Calculated properties

Compound	Space group	Method	Remark	Mixing energy relative to InP and AlP in the F4̄3m structure [meV per atom]
AlInP2	P-4m2	revPBE	doubtful: it includes the strain energy of another functional's geometry	16.89